| Compound | Case | Functional | Remark | Barrier to the t-phase [meV per formula unit] |
|---|---|---|---|---|
| polar orthorhombic ZrO<sub>2</sub> whose cation sites are 6.25% Al and 3.12% Si, with 1.56% of the O sites vacant to compensate | zero stress, single Zr<sub>29</sub>Al<sub>2</sub>SiO<sub>63</sub> SQS, homogeneous polarization switching via the tetragonal phase | HSE06 on r2SCAN+rVV10 geometries | not checked against measurements; the polar phase is strongly distorted; the reversed state isn't stable | 3.8 |
| Gd-substituted polar orthorhombic Hf<sub>0.5</sub>Zr<sub>0.5</sub>O<sub>2</sub> with Gd on 12.5% of cation sites and 3.12% of the O sites vacant to compensate it | (001) epitaxial film, biaxial strain of -2%, alloy modelled by one Hf<sub>14</sub>Zr<sub>14</sub>Gd<sub>4</sub>O<sub>62</sub> SQS, spatially uniform switching via a tetragonal structure | HSE06 on r2SCAN+rVV10 geometries | not checked against measurements; the tetragonal structure is distorted; the reversed state isn't stable | 21.8 |
| Sr-substituted polar orthorhombic ZrO<sub>2</sub> with Sr on 6.25% of cation sites and 3.12% of the O sites vacant to compensate it | (111) epitaxial film, biaxial strain of -2%, alloy modelled by one Zr<sub>30</sub>Sr<sub>2</sub>O<sub>62</sub> SQS, spatially uniform switching via a tetragonal structure | HSE06 on r2SCAN+rVV10 geometries | not checked against measurements; the tetragonal structure is distorted; the reversed state isn't stable | 15.8 |